Simulation summary

Crystal  Space group  Functional  Remark  Energy of mixing from MgRuCo2C and InRuCo2C in the P4/mmm structure [meV/atom]
Mg2InRu3Co6C3  C2/m  r2SCAN  doubtful: it includes the strain energy of another functional's geometry  -8.414